DFT results

SnSi4C5 [P3m1]; PBEsol; lowest optical phonon frequency at Γ (imaginary shown as negative) 100.4 cm^-1; orientationally averaged electronic relative permittivity εr,∞ 7.674; lattice thermal conductivity at 300 K, averaged over x, y and z 140.3 W/m-K; lattice thermal conductivity κ⊥ (normal to c) at 300 K 183.7 W/m-K; κl,avg (300 K, no isotope scattering) 175.1 W/m-K; orientationally averaged refractive index in the long-wavelength limit 2.770
Sn3ZnO4 [Amm2], (001) biaxial strain, ε = -2%; HSE06+D3; lowest optical phonon frequency at Γ (imaginary shown as negative) 79.11 cm^-1